First-principles data

When Li₃Br₂Cl in P3̄m1 is calculated with DFT (r2SCAN), the constant-volume dP/dT at room temperature calculated with the r2SCAN functional is 4.58 MPa/K and the adiabatic temperature rise per unit pressure at room temperature from r2SCAN is 23.0 K/GPa.
When RuSbAs in Pmn2₁ is calculated with DFT (r2SCAN), the constant-volume dP/dT at room temperature calculated with the r2SCAN functional is 2.88 MPa/K and the r2SCAN magnitude of the average linear TEC at room temperature is 7.0 ppm/°C.
We ran DFT (r2SCAN) on SrBrCl in P6̄2m and found that its constant-volume dP/dT at room temperature calculated with the r2SCAN functional is 3.01 MPa/K.
When TaOsSb in F4̄3m is calculated with DFT (r2SCAN), the constant-volume dP/dT at room temperature calculated with the r2SCAN functional is 3.25 MPa/K and the r2SCAN magnitude of the average linear TEC at room temperature is 5.3 ppm/°C.